Computed values

Crystal & Space group & Theory & Remark & Result \\
\hline
Tb2Ni2Al intermetallic & Immm & r²SCAN & - & highest phonon frequency 300 cm-1; mean phonon frequency 143 cm-1; Debye temperature of the mean phonon frequency 275 K; widest phonon gap 46 cm-1; zero point energy 26.7 meV/atom; isochoric specific heat at 298 K 0.257 J/(g K) \\
HoNaP2O7 & P21/c & r²SCAN & - & highest phonon frequency 1250 cm-1; highest longitudinal phonon frequency at gamma 1247 cm-1; mean phonon frequency 470 cm-1; Debye temperature of the mean phonon frequency 902 K; widest phonon gap 151 cm-1; zero point energy 87.4 meV/atom \\
Gd2Si2O7 & P-1 & r²SCAN & - & highest phonon frequency 1070 cm-1; highest longitudinal phonon frequency at gamma 1069 cm-1; mean phonon frequency 440 cm-1; Debye temperature of the mean phonon frequency 844 K; widest phonon gap 99 cm-1; zero point energy 81.8 meV/atom \\
calcium indium fluoride CaInF3 & R3m & r²SCAN & - & highest phonon frequency 437 cm-1; highest longitudinal phonon frequency at gamma 437 cm-1; mean phonon frequency 195 cm-1; Debye temperature of the mean phonon frequency 374 K; widest phonon gap 23 cm-1; zero point energy 36.2 meV/atom \\
magnesium nickel boride MgNi3B2 & P6422 & r²SCAN & may be too low, without LO-TO splitting & highest phonon frequency 722 cm-1 \\
Sr2SiTe2Se2 & P21/m & r²SCAN+rVV10 & - & highest phonon frequency 419 cm-1; highest longitudinal phonon frequency at gamma 419 cm-1; mean phonon frequency 140 cm-1; Debye temperature of the mean phonon frequency 269 K; widest phonon gap 163 cm-1; zero point energy 26.1 meV/atom \\
wakefieldite (VYO4) & - & r²SCAN & - & highest phonon frequency 970 cm-1; highest longitudinal phonon frequency at gamma 968 cm-1; mean phonon frequency 391 cm-1; Debye temperature of the mean phonon frequency 749 K; widest phonon gap 267 cm-1; zero point energy 72.6 meV/atom \\
Cs2NaHoCl6 & Fm-3m & r²SCAN+rVV10 & - & highest phonon frequency 306 cm-1; mean phonon frequency 124 cm-1; Debye temperature of the mean phonon frequency 238 K; widest phonon gap 50 cm-1; zero point energy 23.0 meV/atom; isochoric specific heat at 298 K 0.359 J/(g K) \\